Computed values

1. PdCo2Si6 (No. 164), under biaxial strain of -4.5% in the (10-10) plane: PET-OMAD-S (machine-learned potential) E_strain 37.40 meV/atom, average of the two in-plane principal stresses (tension taken as positive) -9.628 GPa